Simulation summary

[HSE06] hexagonal AlCuZr (P6̄m2, #187), (112̄0)-oriented surface, 4.2 Å film: work function = 4.10 eV
[r²SCAN+rVV10] rhombohedral KIBr₂ (R3̄m, #166), selenium substituting for bromine, 1 in 14 (remark: doubtful: it includes the strain energy of another functional's geometry): substitution energy = 1.92 eV